{"compound": "Tl2PtCl4Br2", "space_group": "I4/mmm", "method": "PET-MAD-S 1.6 (machine-learned potential)", "volume per atom [Å3/atom]": 28}
{"compound": "BaLaNO", "space_group": "R3m", "method": "TM", "reciprocal of the direction-averaged inverse hole effective mass [m_0]": 1.185}